First-principles data

| formula | functional | remark | result |
|---|---|---|---|
| lone Mo adatom on stepped Rh(111) at the B step (triangular microfacet) | transition-state theory on PBEsol | the same calculation in r2SCAN+rVV10 missed its lab check on barriers; the adatom is metastable, as it's lower once it enters or rearranges the surface; the prefactor is assumed, and may be tenfold off; only a scale, as the barrier is under 3 kT | exchange-mediated step-descent rate per path, 25 °C 4.7e+11 s⁻¹; exchange-mediated step-descent rate per path, 100 °C 7e+11 s⁻¹; exchange-mediated step-descent rate per path, 250 °C 1.1e+12 s⁻¹; exchange-mediated step-descent rate per path, 400 °C 1.4e+12 s⁻¹ |
| single Ir adatom at an Ta-substituted A-type step of Ir(111), with every second edge atom replaced by Ta | transition-state theory on PBEsol with r2SCAN+rVV10's prefactor | the same calculation in r2SCAN+rVV10 missed its lab check on barriers; the added element's arrangement is assumed; the prefactor is assumed, and may be tenfold off | exchange-mediated step-descent rate per path, 25 °C 1300 s⁻¹; exchange-mediated step-descent rate per path, 100 °C 94000 s⁻¹; exchange-mediated step-descent rate per path, 250 °C 1.2e+07 s⁻¹; exchange-mediated step-descent rate per path, 400 °C 1.9e+08 s⁻¹ |
| single Cu adatom at an W-substituted A-type step of Cu(111), with every second edge atom replaced by W | transition-state theory on PBEsol | the same calculation in r2SCAN+rVV10 missed its lab check on barriers; the added element's arrangement is assumed; the prefactor is assumed, and may be tenfold off; only a scale, as the barrier is under 3 kT | exchange-mediated step-descent rate per path, 250 °C 1.1e+11 s⁻¹; exchange-mediated step-descent rate per path, 400 °C 2.2e+11 s⁻¹ |
| isolated Ni adatom at the A-type step (square microfacet) of Ru(0001) | transition-state theory on r2SCAN+rVV10 with PBEsol's prefactor | this method missed its lab check on barriers; the slab's magnetism may be an artefact; the prefactor is assumed, and may be tenfold off | exchange-mediated step-descent rate per path, 25 °C 0.66 s⁻¹; exchange-mediated step-descent rate per path, 100 °C 240 s⁻¹; exchange-mediated step-descent rate per path, 250 °C 200000 s⁻¹; exchange-mediated step-descent rate per path, 400 °C 8.1e+06 s⁻¹ |
| Au monomer at an A step, the kind with square microfacets, on Au(111) | transition-state theory on r2SCAN+rVV10 | this method missed its lab check on barriers; the prefactor is assumed, and may be tenfold off | exchange-mediated step-descent rate per path, 25 °C 3.8e+08 s⁻¹; exchange-mediated step-descent rate per path, 100 °C 1.9e+09 s⁻¹; exchange-mediated step-descent rate per path, 250 °C 1.2e+10 s⁻¹; exchange-mediated step-descent rate per path, 400 °C 3.5e+10 s⁻¹ |
| single Al adatom at an Ge-substituted A-type step of Al(111), with every second edge atom replaced by Ge | transition-state theory on RPBE with r2SCAN+rVV10's prefactor | the same calculation in r2SCAN+rVV10 missed its lab check on barriers; the adatom is metastable, as it's lower once it enters or rearranges the surface; the added element's arrangement is assumed; the prefactor is assumed, and may be tenfold off; only a scale, as the barrier is under 3 kT | exchange-mediated step-descent rate per path, 250 °C 1.9e+11 s⁻¹; exchange-mediated step-descent rate per path, 400 °C 3.5e+11 s⁻¹ |
| a single Mo adatom at a close-packed step, with Mg in every second site of its edge, of Mo(110) | transition-state theory on r2SCAN+rVV10 | this method missed its lab check on barriers; the adatom is metastable, as it's lower once it enters or rearranges the surface; the slab's magnetism may be an artefact; the added element's arrangement is assumed; the prefactor is assumed, and may be tenfold off | exchange-mediated step-descent rate per path, 25 °C 990 s⁻¹; exchange-mediated step-descent rate per path, 100 °C 72000 s⁻¹; exchange-mediated step-descent rate per path, 250 °C 9.7e+06 s⁻¹; exchange-mediated step-descent rate per path, 400 °C 1.5e+08 s⁻¹ |
| a single Ru adatom at an A step (with a square microfacet) of Ni(111) | transition-state theory on RPBE | the same calculation in r2SCAN+rVV10 missed its lab check on barriers; the prefactor is assumed, and may be tenfold off | exchange-mediated step-descent rate per path, 25 °C 2.2e+10 s⁻¹; exchange-mediated step-descent rate per path, 100 °C 5.5e+10 s⁻¹ |
| a single Co adatom at a B step (with a triangular microfacet) of Co(0001) | transition-state theory on r2SCAN+rVV10 with RPBE's prefactor | this method missed its lab check on barriers; the prefactor is assumed, and may be tenfold off; only a scale, as the barrier is under 3 kT | exchange-mediated step-descent rate per path, 250 °C 1.5e+11 s⁻¹; exchange-mediated step-descent rate per path, 400 °C 2.8e+11 s⁻¹ |